Computed values

| compound | space group | method | result |
|---|---|---|---|
| HfTaN₂ | #194 | r²SCAN | volume 11.1 Å³/atom |
| BaNd₂MnSeS₄ | #12 | r²SCAN | mass density 5.17 g cm⁻³; energy relative to competing phases 22 meV atom⁻¹ |